DFT results

With r²SCAN on r²SCAN+rVV10 geometries, we obtain for a C atom (in C9H17HfN2O3; bonded to H, 2 C and Hf) of the adsorbed product of the step O-Hf(C5H5)(NMe2)2* + O3 → O-Hf(NMe2)2(C5H5O3)* (earlier: HfCp(NMe2)3 binds at O-H and loses NMe2 as HNMe2) on (101) surface of α-cristobalite SiO2 with a single-silanol density of 4.9 nm⁻² (adsorbed at an areal density of 0.61/nm²) (remark: the product may have lower forms) a ground-state Bader charge of C of -0.34 e, a Bader charge of C with the core hole (hole charge included) of -1.17 e and an increase in the adsorbate's Bader electron population with the core hole (an overestimate of the charge transfer) of 0.11.